Calculated properties

When CuAgAu2 (I4/mmm) is calculated with r²SCAN, the states at the Fermi level per eV per atom of its element (Cu 3d) is 0.082, the states at the Fermi level per eV per atom of its element (Ag 4d) is 0.042 and the states at the Fermi level per eV per atom of its element (Au 5d) is 0.085.
We ran r²SCAN+rVV10 shifted to the HSE06 gap on LiPaS5Sr2 (Cmc2_1) and found that its refractive index at long wavelengths is 2.36, its electronic permittivity is 5.57, its refractive index at 589 nm is 2.54, its birefringence at long wavelengths is 0.197, its birefringence at 589 nm is 0.251 and its onset of direct absorption at 1 per μm is 2.48 eV.